Task: estimate the r²SCAN result for ordered Ta$_{0.5}$Nb$_{0.5}$ (Cmmm).
Answer: modulus of rigidity (G) 49 GPa and Young's modulus (Y) 136 GPa

Task: estimate the r²SCAN result for Cu$_6$InO$_8$ (Fm$\bar{3}$m).
Answer: modulus of rigidity (G) 41 GPa and Young's modulus (Y) 114 GPa

Task: estimate the r²SCAN result for RhSbSn (F$\bar{4}$3m).
Answer: modulus of rigidity (G) 15 GPa and Young's modulus (Y) 44 GPa

Q: What does r2SCAN+rVV10 give for GdBi11Ge12Te36 (P3)?
A: The modulus of rigidity (G) is 13 GPa and the Young's modulus (Y) is 34 GPa.

Q: What does r2SCAN+U give for O$_{53}$Ti$_{25}$W (C2)?
A: The modulus of rigidity (G) is 62 GPa and the Young's modulus (Y) is 167 GPa.

Task: estimate the r²SCAN result for Ni2RuWRe2O12 (Cmmm).
Answer: modulus of rigidity (G) 97 GPa and Young's modulus (Y) 253 GPa

Q: What does r2SCAN+rVV10 give for AgAlCd$_2$S$_4$ (Pmn2$_1$)?
A: The modulus of rigidity (G) is 18 GPa and the Young's modulus (Y) is 48 GPa.

Task: estimate the r2SCAN+U result for FeO$_6$Sb$_2$Y (P$\bar{3}$1c).
Answer: modulus of rigidity (G) 18 GPa and Young's modulus (Y) 45 GPa

Q: What does r2SCAN+rVV10 give for BeTe$_3$Zn$_2$ (Imm2)?
A: The modulus of rigidity (G) is 30 GPa and the Young's modulus (Y) is 76 GPa.

Q: What does r²SCAN give for FeSiZr (Pnma)?
A: The modulus of rigidity (G) is 97 GPa and the Young's modulus (Y) is 240 GPa.

Task: estimate the r²SCAN result for Lu$_2$Mo$_3$O$_{12}$ (C2/c).
Answer: modulus of rigidity (G) 39 GPa and Young's modulus (Y) 101 GPa

Q: What does r²SCAN give for AlSiTi (P4/nmm)?
A: The modulus of rigidity (G) is 74 GPa and the Young's modulus (Y) is 184 GPa.

Q: What does r²SCAN give for H$_3$MgNi$_2$ (I4/mmm)?
A: The modulus of rigidity (G) is 32 GPa and the Young's modulus (Y) is 90 GPa.

Task: estimate the r²SCAN result for Mn2Co2GeSi (P1).
Answer: modulus of rigidity (G) 84 GPa and Young's modulus (Y) 214 GPa

Task: estimate the r²SCAN result for CaGaLaO$_4$ (Pnma).
Answer: modulus of rigidity (G) 45 GPa and Young's modulus (Y) 120 GPa

Task: estimate the r2SCAN+U result for Ni7Al2O10 (Pmma).
Answer: modulus of rigidity (G) 111 GPa and Young's modulus (Y) 282 GPa